Calculated properties

| Formula | Space group | Functional | Result |
|---|---|---|---|
| C7H4EuO5P | Pna21 | r2SCAN+rVV10 | cell volume per atom 11.1 A^3/atom |
| Sr2LaGa4 | Immm | r2SCAN | cell volume per atom 27.9 A^3/atom |
| Ag2SnSiS4 | Pmn21 | r2SCAN | mean Bader effective charge Q_B of Ag 0.45 e; mean Bader effective charge Q_B of Sn 1.11 e; mean Bader effective charge Q_B of Si 2.66 e; mean Bader effective charge Q_B of S -1.17 e |
| Fe1 La1 P1 | P4/nmm | r2SCAN+rVV10 | magnetic moment 0.00 μB per atom |
| Sc2CoPt9 | P4/mmm | r2SCAN | mean Bader effective charge Q_B of Sc 1.72 e; mean Bader effective charge Q_B of Co 0.80 e; mean Bader effective charge Q_B of Pt -0.47 e |
| Co1 Ge4 Ir1 | P4/mmm | r2SCAN | number of electrons in occupied 3d states per Co atom 8.0; E_F-referenced center of mass of the occupied Co 3d partial DOS -1.67 eV; number of electrons in occupied 5d states per Ir atom 8.1; E_F-referenced center of mass of the occupied Ir 5d partial DOS -3.16 eV; number of electrons in occupied 4s states per Ge atom 1.4; E_F-referenced center of mass of the occupied Ge 4s partial DOS -8.98 eV |
| Cs2BaNpO5 | Immm | r2SCAN+U | principal EFG component V_zz at the Cs site -17.6 ×10²¹ V/m²; (V_xx − V_yy)/V_zz at the Cs site 0.03; Cs quadrupolar coupling constant C_Q (absolute value) 1.46 MHz; highest Cs NQR frequency 0.312 MHz; principal EFG component V_zz at the Ba site 15.7 ×10²¹ V/m²; (V_xx − V_yy)/V_zz at the Ba site 0.30 |
| Bi1 Te1 Ti3 | P21/m | r2SCAN | cell volume per atom 21.7 A^3/atom |